Computed values

## β-moly disilicide, C substituting for Si
DD-RSH-CAM results
remark: this charge state isn't settled
distance from the C atom to its nearest neighbour, Si (charge 0): 1.97 Å
displacement of the C atom from the lattice site (charge 0): 0.84 Å
distance from the C atom to its nearest neighbour, Si (charge -2): 1.91 Å
displacement of the C atom from the lattice site (charge -2): 1.20 Å
distance from the C atom to its nearest neighbour, Si (charge -4): 1.83 Å
displacement of the C atom from the lattice site (charge -4): 1.50 Å